Computed values

non-crystalline In–Ga–Zn oxide with [In]:[Ga]:[Zn] = 3:2:1, O atom (bonded to 1 In, 1 Ga and 1 Zn; to 2 In, 1 Ga and 1 Zn without the defect; 3.71 Å from the defect) at interstitial H (charge -1; as a hydroxyl; nearest metals Ga at 2.4 Å, In at 2.7 Å, Ga at 2.8 Å, Ga at 3.0 Å and Ga at 3.0 Å) by r2SCAN (remark: such values missed their lab check; a learned potential made the glass; metals trap two of the electrons, and in HSE06 such forms are almost never as stable as charge +1) -> ¹⁷O C_Q 3.42 MHz, EFG tensor asymmetry 0.79
reaction SiH₄* + I* → SiH₃* + HI* on Si-terminated Mo₅Si₃(110) by harmonic transition-state theory on optB88-vdW//rev-vdW-DF2 (remark: the same calculation in rev-vdW-DF2 missed its lab check on barriers; the barrier may be too low, as DFT didn't follow the whole path; a much lower path may exist) -> log10 of the site-normalized forward rate constant in s⁻¹ at unit coverages, 200 °C -9.8, log10 of the site-normalized forward rate constant in s⁻¹ at unit coverages, 300 °C -5.6, log10 of the site-normalized forward rate constant in s⁻¹ at unit coverages, 400 °C -2.7, common logarithm of the rate constant of the back reaction in s⁻¹ per site, at 300 °C and unit coverages 5.1
gas-phase proton-transfer reaction Sn(CH₃)₂Cl₂ + HCl → Sn(CH₃)Cl₃ + CH₄ by ωB97X-D3(BJ) -> internuclear separation of the reacting Sn–C bond in the first reactant 2.11 Å, Mayer bond order of the reacting Sn-C bond in the first reactant 1.07, net charge on the Sn atom in reactant 1 by Hirshfeld partitioning 0.55 e, separation between the H and Cl atoms of the second reactant's reacting bond 1.28 Å, Mayer bond order (MBO) of the reactive H–Cl bond in the second reactant 0.99
Zr-O bond breaking by H₃PO₄(aq) in ZrO₂ modeled as a Zr(OH)₃-OZr(OH)₃ cluster, 3 additional explicit water molecules, 1 M etchant, pathway in which the metal first binds the incoming group by LC-ωPBE-D3(BJ)/SMD//B3LYP-D4 (remark: this method missed its lab check; the change with temperature is unreliable; the metal has fewer neighbors than in many solids, so may react far more easily than its film; the metal may hold too few waters; ωB97M-V's barriers on metals are below measured ones; forms with a further bridge, which can be much lower, were left out) -> log₁₀(k_TST/s⁻¹) per bond (80 °C, [etchant] = 1 M) 4.7, log₁₀(k_TST/s⁻¹) per bond (160 °C, [etchant] = 1 M) 6.3
amorphous Ga2O3, O atom (bonded to 3 Ga; 3.92 Å from the defect) at an O vacancy holding one H (charge -1; as H on metal; the missing O was bonded to 3 Ga; nearest metals Ga at 1.4 Å, Ga at 1.5 Å, Ga at 2.6 Å, Ga at 2.8 Å and Ga at 3.4 Å) by r2SCAN (remark: such values missed their lab check; a learned potential made the glass; the structure isn't a minimum in HSE06; metals trap two of the electrons) -> ¹⁷O C_Q -4.53 MHz, EFG tensor asymmetry 0.83
clean Cu₂O(111), Cl atom (bonded to 2 Cu of the surface; one of 2 alike) of reacted Si2Cl6 (split into Cl4Si2 (on Cu and O) and 2 × Cl (on Cu)), adsorbate coverage of 0.81 per nm² by r2SCAN+rVV10 (remark: another termination may be more stable; the surface is metastable, as it has a lower form; other products may be lower) -> distance from Cl to the nearest surface Cu atom 2.09 Å, d_max(Cl–Cu) to the surface 2.55 Å, z coordinate relative to the highest non-hydrogen atom of the slab without adsorbate 1.1 Å
sphalerite-structure AlN:(Be,Sn) with 4.17 at.% Be and 4.17 at.% Sn relative to all cations, unstressed, disorder represented by a single Al₄₄Be₂Sn₂N₄₈ quasirandom cell by PBEsol (remark: not checked against measurements) -> relative energy with respect to the wurtzite phase 49.4 meV per formula unit
α-quartz SiO2 (P3221), C on O's site next to interstitial K, charge +1, spin 1, about C1 symmetry, nucleus: O with 2 Si at 1.61 to 1.62 Å, 2.77 Å from the atom with the most spin by PBEsol on HSE06 geometries -> a_iso(¹⁷O) -1.05 MHz, ¹⁷O dipolar hyperfine coupling T (A∥ = a_iso + 2T) -2.94 MHz, C_Q(¹⁷O) -4.88 MHz, Voronoi spin population of the atom 0.042 electrons